DFT results

Within HSE06 on r²SCAN geometries, a Zn atom (neighbours O at 1.85, 1.91 and 2.02 Å; H at 1.76 Å; nearest metal Zn at 2.85 Å; 1.76 Å from the defect) at interstitial H (charge 0; as H on metal; nearest metals Zn at 1.8 Å, Zn at 1.8 Å, Ga at 2.4 Å, Ga at 2.7 Å and Zn at 3.0 Å) in non-crystalline In–Ga–Zn oxide with [In]:[Ga]:[Zn] = 1:3:6 (remark: a learned potential made the glass; the structure isn't a minimum in HSE06; the isotropic part lacks core polarization; this form is never the stable one in HSE06) is found to have a zinc-67 isotropic hyperfine constant of -52.1 MHz, a principal ⁶⁷Zn HFCC (smallest in magnitude) of -34.7 MHz, a principal value of A(⁶⁷Zn) with the second-largest magnitude of -55.3 MHz and a ⁶⁷Zn hyperfine principal value (largest in magnitude) of -66.4 MHz.
Within HSE06 on r²SCAN geometries, a Zn atom (neighbours O at 1.96, 2.02, 2.08 and 2.10 Å; H at 1.97 Å; nearest metal Ga at 3.26 Å; 1.97 Å from the defect) at interstitial H (charge 0; as H on metal; nearest metals Zn at 1.8 Å, Zn at 2.0 Å, In at 2.3 Å, Ga at 2.7 Å and Ga at 3.1 Å) in amorphous InGaZnO₄ cooled from the melt at 270 K/ps (remark: a learned potential made the glass; the isotropic part lacks core polarization; this form is never the stable one in HSE06) is found to have a zinc-67 isotropic hyperfine constant of -13.8 MHz, a principal ⁶⁷Zn HFCC (smallest in magnitude) of -6.9 MHz, a principal value of A(⁶⁷Zn) with the second-largest magnitude of -15.6 MHz and a ⁶⁷Zn hyperfine principal value (largest in magnitude) of -19.0 MHz.